DFT results

wurtzite MgO (P63mc, hexagonal), under an applied pressure of 3 GPa / SCAN / harmonic mean of the directional hole effective masses 0.907 m₀